We ran r2SCAN+rVV10 on the reaction [C4H6O2]H* + RuO4 → [C4H6O2]ORuO2(OH)* at a full inhibitor layer of butanoic acid (bound by nPrCOOH + OH* → C4H7O2* + H2O; 3.4 per nm²), less one molecule per cell, on amorphous SiO2 surface with an OH density of 4.1 nm⁻² (simulation cell cross-section 1.45 nm²) (remark: not checked against measurements; one patch of a glass that a learned potential made; the slab has a lower form) and found that its apparent activation energy relative to the separated reactants is 0.63 eV, its activation barrier relative to the adsorbed state is 1.21 eV and its energy change of reaction from isolated reactants to adsorbed products is -1.09 eV.